CoPtAl2 (P1, No. 1)
functional: r²SCAN
remark: doubtful: it includes the strain energy of another functional's geometry
energy relative to the ordered P21 structure: 9.102 meV/atom

Pd2TeSeS2 (P1, No. 1), ordered P1 structure with 56% unlike-atom pairs
functional: HSE06
remark: doubtful: it includes the strain energy of another functional's geometry
energy relative to the ordered P21 structure: 8.135 meV/atom